First-principles data

| crystal | case | functional | remark | result |
|---|---|---|---|---|
| low quartz (SiO2) | F interstitial, charge state -1 | r²SCAN | - | Bader effective charge of an individual Si atom at a distance of 1.7 Å from the defect center 3.26 e; O Bader charge (mean of 2 atoms, 2.3 Å from defect centre) -1.60 e; Bader effective charge of an individual O atom at a distance of 2.4 Å from the defect center -1.61 e; O Bader charge (mean of 2 atoms, 2.6 Å from defect centre) -1.61 e; Bader effective charge of an individual O atom at a distance of 2.7 Å from the defect center -1.61 e; Bader effective charge of an individual O atom at a distance of 2.8 Å from the defect center -1.61 e |
| (2×1)-reconstructed Si(100) surface with one Si–NH2 and one Si–H per dimer, all Si–NH2 on the same side of the row | Si atom (in ClH2Si; bonded to 2 H and Cl, and to N of the surface) of reacted SiH2Cl2 (split into ClH4NSi (with NH2 from the slab, with no bond to the surface) and Cl (on Si)), areal coverage of 0.85 per square nanometer | r2SCAN on r2SCAN+rVV10 geometries | other products may be lower | ground-state Bader charge of Si 2.80 e; Q_Bader of Si (final state, incl. core-hole charge) 2.26 e; number of electrons gained by the adsorbate on core-hole formation from Bader analysis, which overestimates the charge transfer 0.35 |